Calculated properties

compound  symmetry  method  absorption of a small sphere in water (400 to 700 nm) [μm²/μm³]  absorption of a small sphere in water (700 to 1350 nm) [μm²/μm³]
HfPt2Cu  Pmmn  r2SCAN meta-GGA  13  5.0
Mg7Ga5  C2/m  r2SCAN meta-GGA  5.1  1.3
CaIrGe2  Immm  r2SCAN meta-GGA  20  7.8
LaSeS  I4/mmm  r2SCAN meta-GGA  27  4.2